MgPd5P4 (P2/m, monoclinic) / r2SCAN+rVV10 / density: 7.21 g/cm³ / energy above competing phases: 168 meV/atom / cohesive energy: 4.23 eV/atom / states at Fermi level: 0.39 per eV per atom